Calculated properties

Task: estimate the r2SCAN+rVV10 result for orthorhombic Sn8AuNiSb10 (Cmmm) (remark: doubtful: it includes the strain energy of another functional's geometry).
Answer: energy of mixing ΔE_mix (reference states: AuSn4Sb5 and NiSn4Sb5, both in space group I4/mmm) 2.539 meV atom⁻¹

Q: What does hybrid DFT (HSE06) give for the (100) face of orthorhombic Ba2HgAsBi (Cmc2_1) (4.8 Å thick film)?
A: The electron affinity χ is 1.67 eV.

Task: estimate the DFT (PBEsol) result for zinc replacing silicon (Zn(Si)) in D03 trimanganese silicide (1 out of 8) (remark: doubtful).
Answer: DOS near EF (about ±0.4 eV) 0.963 states/eV per atom, spin polarization near EF 69.61 %, total spin moment ms of the cell 6.455 Bohr magnetons and maximum local spin moment 2.270 Bohr magnetons

Task: estimate the hybrid DFT (HSE06) result for cubic AlCuFeTi (F-43m) (remark: doubtful: it includes the strain energy of another functional's geometry).
Answer: heat of formation 0.00 eV/atom

Task: estimate the hybrid DFT (HSE06) result for the (11-20) surface of ZrCuAl (P-6m2) (8.4 Å film).
Answer: work function Φ 4.20 eV

Q: What does r2SCAN+SOC give for trigonal ZnCd3S2Te2 (P3m1) (remark: doubtful: the gap is so narrow that the bands may be inverted)?
A: The effective mass of electrons is 0.12 mₑ.

Task: estimate the DFT (r2SCAN) result for trigonal Cr2Mo3W3N8 (P3m1).
Answer: a-axis length 2.817 angstrom and c-axis length 22.31 angstrom

Task: estimate the DFT (r2SCAN) result for orthorhombic Fe5Sb3As (Imm2).
Answer: D_calc 7.937 g/cm3, mean nearest-neighbour distance 2.505 angstrom, a-axis length 4.134 angstrom, b-axis lattice constant 10.24 angstrom, c-axis length 7.111 angstrom and mean bond length at the Sb site for 7-fold coordination 2.689 angstrom